compound	space group	theory	volume [Å³ per atom]
SrTh4(AsO4)6	P1	DFT-r2SCAN	15.0
ordered Cs$_{2}$Ge$_{0.5}$Si$_{0.5}$As$_{2}$	I222, #23	DFT-r2SCAN	36.8